First-principles data

| Formula | Symmetry | Case | Method | Remark | Result |
|---|---|---|---|---|---|
| diamond cubic Si | No. 227 | (C_Si–Sb_Si) defect complex | HSE06 hybrid DFT | - | trap level E_t − E_v (0/+1) 1.02 eV; trap depth E_c − E_t (0/+1) 0.12 eV; trap level E_t − E_v (-1/0) 1.11 eV; trap depth E_c − E_t (-1/0) 0.03 eV |
| β-HfMo2O8 | - | H_i defect | DD-RSH-CAM | further charges may be stable | trap level E_t − E_v (0/+1) 3.61 eV; trap depth E_c − E_t (0/+1) 1.94 eV |
| BaTiO3 | No. 20 | V_Ti defect, 8c (0.02, 0.33, 0.85) | r2SCAN with HSE06 band edges | further charges may be stable | trap level E_t − E_v (+1/+2) 0.55 eV; trap depth E_c − E_t (+1/+2) 3.05 eV; trap level E_t − E_v (0/+1) 0.82 eV; trap depth E_c − E_t (0/+1) 2.78 eV; trap level E_t − E_v (-4/0) 1.07 eV; trap depth E_c − E_t (-4/0) 2.53 eV |
| BaY2O4 | No. 62 | Ba_Y defect, 4c (0.07, 0.25, 0.39) | HSE06 hybrid DFT | further charges may be stable | trap level E_t − E_v (+1/+2) 0.43 eV; trap depth E_c − E_t (+1/+2) 4.42 eV; trap level E_t − E_v (0/+1) 0.43 eV; trap depth E_c − E_t (0/+1) 4.41 eV; trap level E_t − E_v (-1/0) 0.78 eV; trap depth E_c − E_t (-1/0) 4.07 eV |
| Ba(PF6)F | No. 2 | K_Ba defect | r2SCAN with HSE06 band edges | further charges may be stable | trap level E_t − E_v (-1/0) 2.80 eV; trap depth E_c − E_t (-1/0) 5.89 eV |
| zinc-blende GaN | No. 216 | N_i defect | r2SCAN with HSE06 band edges | - | trap level E_t − E_v (+1/+2) 0.34 eV; trap depth E_c − E_t (+1/+2) 2.66 eV; trap level E_t − E_v (0/+1) 2.36 eV; trap depth E_c − E_t (0/+1) 0.65 eV; trap level E_t − E_v (-1/0) 2.57 eV; trap depth E_c − E_t (-1/0) 0.43 eV |
| sillenite-type Bi12SiO20 | - | Sn_Bi defect | HSE06 hybrid DFT | - | trap level E_t − E_v (-1/+1) 2.01 eV; trap depth E_c − E_t (-1/+1) 1.60 eV |
| Rb2In2(Te4O10)(TeO3)2 | No. 2 | Sb_Te defect, atomic position 2i: 0.22, 0.51, 0.92 | r2SCAN with HSE06 band edges | - | trap level E_t − E_v (-1/0) 1.73 eV; trap depth E_c − E_t (-1/0) 2.58 eV |
| rutile GeO2 | No. 136 | V_Ge defect | r2SCAN meta-GGA | v_Ge(-4) may not be converged; v_Ge can rearrange into a lower defect | trap level E_t − E_v (-4/-3) 1.32 eV |
| monoclinic ZrO2 | P21/c | Si on Zr's site next to Ti on Zr's site | r2SCAN meta-GGA | - | trap level E_t − E_v (0/+1) 0.25 eV; trap level E_t − E_v (-1/0) 3.27 eV |
| double perovskite La2ZnTiO6 | - | V_Ti defect | HSE06 hybrid DFT | - | trap level E_t − E_v (-2/0) 1.31 eV; trap depth E_c − E_t (-2/0) 3.38 eV; trap level E_t − E_v (-4/-2) 1.40 eV; trap depth E_c − E_t (-4/-2) 3.29 eV |
| CdBe2Se3 | No. 43 | V_Se defect, 16b (0.0, 0.26, 0.14) | r2SCAN with HSE06 band edges | further charges may be stable | trap level E_t − E_v (0/+2) 1.31 eV; trap depth E_c − E_t (0/+2) 2.03 eV; trap level E_t − E_v (-1/0) 2.73 eV; trap depth E_c − E_t (-1/0) 0.61 eV; trap level E_t − E_v (-2/-1) 3.18 eV; trap depth E_c − E_t (-2/-1) 0.16 eV |
| ordered ZnTe0.25Se0.75 | No. 160 | N_Se defect, on the 3a site, fractional coordinates 0, 0, 0.06 | r2SCAN+rVV10 with HSE06 band edges | - | trap level E_t − E_v (-1/0) 0.08 eV; trap depth E_c − E_t (-1/0) 1.44 eV |
| wolframite-type GaTaO4 | No. 13 | W_Ta defect | DD-RSH-CAM | - | trap level E_t − E_v (0/+1) 4.21 eV; trap depth E_c − E_t (0/+1) 2.14 eV; trap level E_t − E_v (-1/0) 4.72 eV; trap depth E_c − E_t (-1/0) 1.64 eV; trap level E_t − E_v (-2/-1) 5.53 eV; trap depth E_c − E_t (-2/-1) 0.82 eV |
| MgBeSn2As4 | No. 82 | Li_Mg defect | r2SCAN+rVV10 with HSE06 band edges | further charges may be stable | trap level E_t − E_v (-1/0) 0.07 eV; trap depth E_c − E_t (-1/0) 1.20 eV |
| corundum (Al2O3) | - | (Mg_Al–Mg_Al) defect complex | PBE0 | - | trap level E_t − E_v (0/+1) 0.55 eV; trap level E_t − E_v (-1/0) 1.23 eV; trap level E_t − E_v (-2/-1) 1.69 eV |
| Ba2SrAs4 | Fdd2 | Te on As's site, site 16b at 0.09 0.33 1.0 | HSE06 hybrid DFT | - | trap level E_t − E_v (0/+1) 0.58 eV; trap depth E_c − E_t (0/+1) 0.59 eV; trap level E_t − E_v (-1/0) 0.82 eV; trap depth E_c − E_t (-1/0) 0.36 eV |
| ThNI | No. 129 | Th_i defect | HSE06 hybrid DFT | - | trap level E_t − E_v (+3/+4) 0.97 eV; trap depth E_c − E_t (+3/+4) 2.75 eV; trap level E_t − E_v (+1/+3) 2.03 eV; trap depth E_c − E_t (+1/+3) 1.68 eV |
| luzonite-type Ga0.75Al0.25As | - | Mg_Al defect | HSE06 hybrid DFT | - | trap level E_t − E_v (-1/0) 0.04 eV; trap depth E_c − E_t (-1/0) 1.62 eV |
| ordered CdSe0.25S0.75 | No. 160 | Li_Cd defect, on the 3a site, fractional coordinates 0, 0, 0.75 | r2SCAN+rVV10 with HSE06 band edges | - | trap level E_t − E_v (-1/0) 0.13 eV; trap depth E_c − E_t (-1/0) 1.58 eV |
| Sr3P14 | No. 14 | O_P defect, on the 4e position, fractional coordinates 0.25, 0.0, 0.68 | r2SCAN with HSE06 band edges | - | trap level E_t − E_v (-3/-2) 2.27 eV; trap depth E_c − E_t (-3/-2) 0.27 eV |
| CdZn3Se4 | P-4m2 | Li on Zn's site, site 2f at 0.5 0.5 0.26 | r2SCAN+rVV10 with HSE06 band edges | - | trap level E_t − E_v (-1/0) 0.10 eV; trap depth E_c − E_t (-1/0) 2.01 eV |
| cubic spinel ZnIn2O4 | - | In_Zn defect | r2SCAN with HSE06 band edges | Its formation energy is below zero at every Fermi level, so either the crystal takes up this defect in bulk, or a competing phase that would limit it isn't listed | trap level E_t − E_v (0/+1) 2.92 eV; trap depth E_c − E_t (0/+1) 0.03 eV |
| HgZn2Te3 | No. 9 | Sm_Hg defect | HSE06 hybrid DFT | 4f levels left out | trap level E_t − E_v (0/+1) 1.44 eV; trap depth E_c − E_t (0/+1) 0.00 eV |